Computed values

Task: estimate the WC result for ordered MnAs0.5P0.5 (Pmc2_1) (SL with (m, n) = (3, 3)).
Answer: total magnetic moment per atom 0.68 μB per atom

Task: estimate the PBE+rVV10L+U result for Sb2FeGaO6 (R3) (remark: not the ground state).
Answer: total magnetic moment per atom 0.50 μB per atom